First-principles data

LDA predicts that Be5Pd (F-43m) has a formation energy of -0.34 eV/atom.